First-principles data

diamond cubic Si in Fd3̄m, Sb–Si defect pair (Sb(Si)–Siᵢ), charge 0, spin 1/2, about Cs symmetry, nucleus: Si with 4 Si at 2.32 to 2.37 Å, 5.08 Å from the atom with the most spin, mean of 2 alike; DD-PBE0 on HSE06 geometries (remark: the isotropic part lacks core polarization); isotropic part of the ²⁹Si hyperfine tensor: -41.9 MHz; ²⁹Si anisotropic hyperfine parameter b (with A∥ = a + 2b): -3.20 MHz